DFT results

At the an optimally tuned hybrid (PBE-based) level, MoN2H2 [#194] shows a tuned share of exact exchange at short range of 12.1 % and a spread of the Wannier function that it's tuned on of 5.28 Å².

At the an optimally tuned hybrid (PBE-based) level, HgAsP [#160] shows a tuned share of exact exchange at short range of 37.2 % and a spread of the Wannier function that it's tuned on of 4.89 Å².

At the an optimally tuned hybrid (PBE-based) level, AlGaScN3 [#9] shows a tuned share of exact exchange at short range of 23.8 % and a spread of the Wannier function that it's tuned on of 1.55 Å².

According to an optimally tuned hybrid (PBE-based), zinc-blende BAs has a tuned share of exact exchange at short range of 24.0 % and a spread of the Wannier function that it's tuned on of 3.08 Å².